DFT results

Q: What does DFT-PBEsol give for Sr6Zn5Al (Cmmm)?
A: The elastic Debye temperature is 230.3 K.

Q: What does DFT-PBEsol give for Si2SO3 (C2)?
A: The elastic Debye temperature is 454.0 K.

Task: estimate the DFT-PBEsol result for Ca3Mg2In3 (Immm).
Answer: elastic Debye temperature 278.5 K

Task: estimate the PET-MAD-S 1.6 (machine-learned potential) result for ordered Sc2Te0.75S0.25 (I4mm).
Answer: elastic Debye temperature 277.4 K

Q: What does DFT-PBEsol give for BaNiGe (Cmce)?
A: The elastic Debye temperature is 213.3 K.

Q: What does PET-OMat-S (machine-learned potential) give for HfV (Pm-3m)?
A: The elastic Debye temperature is 210.2 K.

Task: estimate the PET-MAD-S 1.6 (machine-learned potential) result for AgSnSb (Pbca).
Answer: elastic Debye temperature 135.6 K

Task: estimate the DFT-PBEsol result for PtNi2Cu3 (Cm).
Answer: elastic Debye temperature 369.5 K

Q: What does DFT-PBEsol give for Sn2GeSi (P21/m)?
A: The elastic Debye temperature is 276.2 K.

Q: What does PET-MAD-S 1.6 (machine-learned potential) give for Ga3NPSb (Imm2)?
A: The elastic Debye temperature is 317.5 K.

Task: estimate the SevenNet-0 (machine-learned potential) result for ordered KNi2Te0.5Se1.5 (Amm2) (remark: doubtful: it relaxed to a cell whose proportions differ from the given one's by over 8%).
Answer: elastic Debye temperature 160.2 K

Task: estimate the DFT-PBEsol result for Ni3AgSn2Bi (Cm).
Answer: elastic Debye temperature 249.0 K

Q: What does MACE-MPA-0 (machine-learned potential) give for Pb3SrO4 (Cmmm)?
A: The elastic Debye temperature is 260.7 K.

Q: What does DFT-PBEsol give for ordered Na0.75Li0.25CaTlSn (P-43m)?
A: The elastic Debye temperature is 217.0 K.

Q: What does EAM (force field) give for Ta8Co3NiAl12 (R-3m) (remark: doubtful: it relaxed to a cell whose proportions differ from the given one's by over 8%)?
A: The elastic Debye temperature is 272.8 K.

Task: estimate the DFT-PBEsol result for K2Cd2STe2 (C2/m).
Answer: elastic Debye temperature 136.6 K